Computed values

adsorbate-free Ru(10-10) surface, ordered monolayer of the carboxylic acid C9H18O2 (R-COOH → RCOO* + ½ H2, R = octyl) by optB88-vdW on rev-vdW-DF2 geometries (remark: not checked against measurements; a small difference, which magnifies errors) => energy change per molecule added on taking the packing density from 3.49 to 4.36 per nm² (negative if energy is released) -3.1 eV